Q: What does DD-PBE0 on HSE06 geometries give for Ta at a substitutional site (Ta_Si) in c-elemental silicon (charge -1, spin 1, about Td symmetry, nucleus: Si with 3 Si at 2.34 Å and 1 Ta at 2.49 Å, 2.49 Å from the atom with the most spin, mean of 4 alike) (remark: the isotropic part lacks core polarization)?
A: The Si-29 contact hyperfine constant is 23.3 MHz and the axial spin-dipolar term b of the ²⁹Si A-tensor (A∥ = a_iso + 2b) is 0.48 MHz.